Computed values

A Ga atom (bonded to 4 O; 2.82 Å from the defect) at interstitial H (charge -1; as H on metal; nearest metals Zn at 1.7 Å, Ga at 1.8 Å, Zn at 2.6 Å, Ga at 2.7 Å and Zn at 2.7 Å) in amorphous GaZnO_x (Ga/Zn = 1/1) was studied in LAK on r²SCAN geometries (remark: such values missed their lab check; a learned potential made the glass; usually not the lowest form at this charge), where its ⁷¹Ga quadrupole coupling constant (C_Q) equals -22.4 MHz.

Within r²SCAN+rVV10, Ba/Ta co-doped tetragonal HfO2 (P42/nmc) with 3.12% Ba and 6.25% Ta on the cation sites (stress-free, one quasi-random Hf29Ta2BaO64 cell) (remark: not checked against measurements; the tetragonal cell is distorted, and is tetragonal only on average) is found to have a Hill-averaged bulk modulus of 232 GPa and a Hill shear modulus, G_H of 73 GPa.

Pca2₁ Hf0.5Zr0.5O2 with Sr on 6.25% and Ta on 12.5% of the cation sites (stress-free, one quasi-random Hf13Zr13Ta4Sr2O64 cell, single domain, axis 1 the long one and 3 along the polarization as counted from fluorite) was studied in r2SCAN (remark: not checked against measurements), where its d33 equals -0.5 pm/V, its d31 equals -7.1 pm/V, its d32 equals -3.1 pm/V, its d15 equals -3.9 pm/V, its d24 equals 11.5 pm/V and its effective piezoelectric coefficient d33,f of a clamped film along c equals -3.19 pm/V.

Within DD-r²SCAN, the Ge_Hf defect in hafnon (HfSiO4) (net spin 0 μB at charge 0 and 1 μB at charge -1) (remark: one charge is never the lowest (negative U); such values missed their lab check) is found to have a vertical emission energy for radiative electron capture at charge state 0 of 1.82 eV, a vertical photoionization energy for electron emission from charge state -1 of 5.39 eV, a photon energy of vertical emission on hole capture at charge -1, if radiative of 3.19 eV and a vertical hole photoionization energy of the defect in charge state 0 of 6.76 eV.

A free-standing 1.53 nm thick (111) film of Al2Sc (Fd-3m) (13 atomic layers, both faces Al-terminated and cut 1.64 Å above the next Sc layer) was studied in RPBE on rescaled r²SCAN geometries, where its electronic density of states at the Fermi energy, N(E_F) equals 0.504 states/(eV atom).

Within detailed balance with unit sticking on rev-vdW-DF2, CH3F adsorbed on RuAl(110) exposing both Al and Ru atoms (remark: this method missed its lab check on binding energies) is found to have a desorption rate constant at 200 °C, log10(k/s⁻¹) of 12.1, a desorption rate constant at 300 °C, log10(k/s⁻¹) of 12.4 and a desorption rate constant at 400 °C, log10(k/s⁻¹) of 12.6.

the reaction CH3CH(CH3)OH* → CH3CH(CH2)OH* + H* on Ir(111) precovered with 3.1 acac per nm² (1.61 nm² cell, acac: acetylacetonate) was studied in harmonic transition-state theory on r²SCAN+rVV10//rev-vdW-DF2 (remark: the same calculation in rev-vdW-DF2 missed its lab check on clean surfaces' barriers; the layer has a lower arrangement that the search missed; the layer rearranges into a higher form than its reference, and a lower one may exist; the search may have missed a lower arrangement of the layer; may be too fast, as any rise to the separated fragments isn't counted), where its log10 of the forward rate constant in s⁻¹ at 200 °C equals -1.1, its log10 of the forward rate constant in s⁻¹ at 300 °C equals 1.2, its log10 of the forward rate constant in s⁻¹ at 400 °C equals 2.8 and its log10 of the reactive sticking probability at 300 °C, assuming no blocking by the layer equals -10.4.

Within r2SCAN, an O atom (bonded to 2 In, 1 Ga and 1 Zn; 2.85 Å from the defect) at an O vacancy with one H 2.3 Å away (charge -1; as H on metal; the missing O was bonded to 2 In and 1 Zn; the metals nearest to the vacant site are In at 1.6 Å, In at 1.8 Å, Zn at 2.3 Å, Zn at 2.8 Å and Zn at 3.3 Å) in amorphous In-Ga-Zn-O (In:Ga:Zn = 2:1:2) (remark: such values missed their lab check; a learned potential made the glass; metals trap two of the electrons, and in HSE06 such forms are almost never as stable as charge +1) is found to have a ¹⁷O quadrupole coupling C_Q (eQV_zz/h) of 2.41 MHz and an EFG tensor asymmetry of 0.53.